First-principles data

With r2SCAN with HSE06 band edges, we obtain for a Co substitutional on Cu (Co_Cu) in Tb3CuSiSe7 (P63) an emission width at 300 K (electron capture at charge +1) of 0.30 eV.

Calculations on a native Bi interstitial (Bi_i) in Bi6HfO8(PO4)2 (C2) with r2SCAN with HSE06 band edges yield an emission width at 300 K (hole capture at charge +2) of 0.53 eV.